{"formula": "tetragonal Al1 Au3 Mn2", "sg": "P4mm, #99", "case": "(110) surface plane, thickness t = 9.5 Å", "xc": "DFT-HSE06", "work function [eV]": 4.46}
{"formula": "Ag2GaAl4", "sg": "R-3m", "case": "Pb substituting for Ag, 1 in 8", "xc": "rMS-RPBEl", "density of states within about 0.4 eV of the Fermi level [states/eV per atom]": 0.320}
{"formula": "CaPtCuGa2", "sg": "P4/nmm", "case": "(100) surface, 6.4 Å film", "xc": "DFT-PBEsol", "surface energy [J/m2]": 1.14}
{"formula": "orthorhombic Ir4 Sb3 Sn1 Sr2", "sg": "C222, #21", "case": "P dopant on a Sb site (5-fold site), 1/9 substitution", "xc": "DFT-r2SCAN", "density of states within about 0.4 eV of the Fermi level [states/eV per atom]": 0.535}